Computed values

- substitutional Ti at the Co site 0.9 Å below the Co/Si-terminated CoSi(100) surface: rev-vdW-DF2 (remark: this method missed its lab check on pure metals) energy of the impurity at this site relative to the same kind of site 4.3 Å deep (negative means more stable here) -1.36 eV